Task: estimate the HISS result for NiHf6As2 (space group P-62m, #189) (lattice fixed to that of Ti6NiAs2).
Answer: density of states within about 0.2 eV of the Fermi level 0.400 states/eV per atom

Task: estimate the HSE06+D3 result for Hf2TiS5Se (space group Cm, #8).
Answer: density 5.370 g/cm³, mean distance to the nearest neighbour 2.484 Å, lattice constant a 13.54 Å, lattice constant b 3.568 Å, lattice constant c 8.628 Å and β of the conventional cell 107.2 °